{"compound": "zinc-blende CuCl", "method": "r2SCAN+rVV10", "remark": "or more", "CB to CB+1 separation ΔE at the CBM k-point [eV]": 5.00, "minimum interband spacing to the next-higher band over near-edge electron states [eV]": 5.00}
{"compound": "Li8CeO6", "space_group": "R-3", "method": "DFT (r2SCAN)", "CB to CB+1 separation ΔE at the CBM k-point [eV]": 0.31, "valence-band DOS effective mass [mₑ]": 8.70, "m_h* along the lightest direction [mₑ]": 2.54, "m_h* along the heaviest direction [mₑ]": 2.98, "energy separation between the highest and second-highest valence bands at the VBM k-point [eV]": 0.24, "minimum interband spacing to the next-higher band over near-edge electron states [eV]": 0.21}
{"compound": "cubic SrGeO3", "method": "DFT (r2SCAN)", "remark": "or more", "CB to CB+1 separation ΔE at the CBM k-point [eV]": 5.00, "minimum interband spacing to the next-higher band over near-edge electron states [eV]": 5.00}